## OH-terminated m-ZrO2(-111) (4.5 bridging OH nm⁻²), surface Zr atom (bonded to 6 O, and to Cl of the adsorbate; 1.5 Å below the adsorbate-free surface's top heavy atom; one of 2 alike) beside reacted PCl3 (split into ClP (on O) and 2 × Cl (on Zr)), adsorbed at a surface density of 0.75 × 10¹⁴ per cm²
PBEsol ΔSCF on r2SCAN+rVV10 geometries results
remark: its lab check passed, but had no case like this; its calibration, in a metal, may not carry over; other products may be lower; less sure for a transition metal in a compound
core-level Zr 3d5/2 binding energy (from the vacuum level of the adsorbate-free surface, calibrated to one measured line): 185.94 eV